{"formula": "barium hafnium zirconium oxide (Ba3Hf2ZrO9)", "sg": "P-3m1", "case": "point defect Cl_O (next to 1 Hf and 1 Zr), substituted fraction x = 1/18", "xc": "PBEsol", "ΔE_sub [eV]": 4.12}